r2SCAN+rVV10 gives CsRu2Sb2 [I4/mmm, no. 139] a formation enthalpy of -0.21 eV per atom.
PBE predicts that the (101) surface of BaPt2Ag2 [I4/mmm] has a surface energy per unit area of 0.77 J/m2.